{"formula": "Sn3Si5C6Ge2", "sg": "R3m, rhombohedral", "xc": "HISS", "density of states within about 0.4 eV of the Fermi level [states/eV per atom]": 0.087}
{"formula": "BaAu2SnSb", "sg": "I-4m2, tetragonal", "case": "neutral tin-site vacancy, 25 atoms per supercell", "xc": "r2SCAN", "density of states within about 0.4 eV of the Fermi level [states/eV per atom]": 0.369}
{"formula": "Ag6GaAl", "sg": "P4/mmm, tetragonal", "case": "magnesium on the silver site (next to 8 Ag and 4 Ga), on 1 of 24 sublattice sites", "xc": "HSE06", "density of states within about 0.4 eV of the Fermi level [states/eV per atom]": 0.270}
{"formula": "Sc4BiAsSe2", "sg": "P2/m, monoclinic", "case": "neutral selenium-site vacancy (site 2 of 2), 32 atoms per supercell", "xc": "LDA", "density of states within about 0.4 eV of the Fermi level [states/eV per atom]": 0.514}